First-principles data

At the HSE06 level, a C dopant on an O site (C_O) in Sc2(SeO3)3 (space group No. 176) (site 12i at 0.17 0.75 0.58) (remark: further charges may be stable) shows a (4+/2+) thermodynamic transition level above the valence band edge of 1.49 eV, a (4+/2+) thermodynamic transition level below the conduction band edge of 4.23 eV, a (2+/+) thermodynamic transition level above the valence band edge of 2.19 eV, a (2+/+) thermodynamic transition level below the conduction band edge of 3.52 eV, a (+/0) thermodynamic transition level above the valence band edge of 2.93 eV and a (+/0) thermodynamic transition level below the conduction band edge of 2.78 eV.
At the HSE06 level, a Li dopant on a Be site (Li_Be) in BeZnSi2As4 (space group No. 82) shows a (0/-) thermodynamic transition level above the valence band edge of 0.05 eV and a (0/-) thermodynamic transition level below the conduction band edge of 1.71 eV.
According to HSE06, an Y vacancy (V_Y) in LaY3O6 (space group No. 5) (site 4c at 0.25 0.03 0.53) has a (3+/2+) thermodynamic transition level above the valence band edge of 0.75 eV and a (3+/2+) thermodynamic transition level below the conduction band edge of 4.44 eV.
At the HSE06 level, a Br dopant on a Se site (Br_Se) in orthorhombic SiSe2 (space group No. 72) shows a (+/0) thermodynamic transition level above the valence band edge of 1.60 eV, a (+/0) thermodynamic transition level below the conduction band edge of 1.10 eV, a (0/-) thermodynamic transition level above the valence band edge of 2.04 eV and a (0/-) thermodynamic transition level below the conduction band edge of 0.66 eV.
According to HSE06, the Ca self-interstitial (Ca_i) in haidingerite (CaHAsO4·H2O) (remark: further charges may be stable) has a (2+/0) thermodynamic transition level above the valence band edge of 3.66 eV and a (2+/0) thermodynamic transition level below the conduction band edge of 2.62 eV.
According to r2SCAN, a complex of substitutional Bi and substitutional C (Bi_Ge–C_Ge) in Ge has a (+/0) thermodynamic transition level above the valence band edge of 0.21 eV and a (0/-) thermodynamic transition level above the valence band edge of 0.44 eV.
At the DD-RSH-CAM level, interstitial Cl in HfSiO4 (space group I41/amd) shows a (5+/4+) thermodynamic transition level above the valence band edge of 1.11 eV, a (5+/4+) thermodynamic transition level below the conduction band edge of 7.81 eV, a (+/0) thermodynamic transition level above the valence band edge of 3.75 eV, a (+/0) thermodynamic transition level below the conduction band edge of 5.16 eV, a (0/-) thermodynamic transition level above the valence band edge of 3.77 eV and a (0/-) thermodynamic transition level below the conduction band edge of 5.15 eV.
At the HSE06 level, Be on B's site next to interstitial H in h-BN (space group P63/mmc) shows a (0/2-) thermodynamic transition level above the valence band edge of 4.23 eV and a (0/2-) thermodynamic transition level below the conduction band edge of 1.32 eV.
According to HSE06, a Mg dopant on a Cu site (Mg_Cu) in Cu2CdSnSe2S2 (space group No. 5) has a (+/0) thermodynamic transition level above the valence band edge of 0.86 eV and a (+/0) thermodynamic transition level below the conduction band edge of 0.00 eV.
At the HSE06 level, Zn vacancy in InGaZnO4 (space group P2/m) (an ordered alloy) (remark: the host may rearrange around v_Zn(+1); a lower state of v_Zn(+1) may be missing) shows a (+/2-) thermodynamic transition level above the valence band edge of 1.20 eV and a (+/2-) thermodynamic transition level below the conduction band edge of 1.78 eV.
According to r2SCAN, a complex of a C dopant on a N site and a Zn dopant on a Ga site (C_N–Zn_Ga) in GaN has a (4+/-) thermodynamic transition level above the valence band edge of 0.19 eV and a (-/2-) thermodynamic transition level above the valence band edge of 1.64 eV.
At the r²SCAN with HSE06 band edges level, a C dopant on an As site (C_As) in ZnGa2SiAs4 (space group No. 121) shows a (0/-) thermodynamic transition level above the valence band edge of 0.02 eV and a (0/-) thermodynamic transition level below the conduction band edge of 1.66 eV.